Calculated properties

- wurtzite AlN [P63mc], Au on Al's site, charge +1, spin 3/2, about C3v symmetry: DD-PBE0 on HSE06 geometries N↑ − N↓ summed over all Al atoms 0.08 electrons, N↑ − N↓ summed over all Au atoms 0.80 electrons, N↑ − N↓ summed over all N atoms 2.12 electrons
- alpha-Al2O3, Rh replacing Al, charge state +1, total spin 1/2, approximate point group C1: r2SCAN on HSE06 geometries N↑ − N↓ summed over all Al atoms 0.01 electrons, N↑ − N↓ summed over all O atoms 0.33 electrons, N↑ − N↓ summed over all Rh atoms 0.66 electrons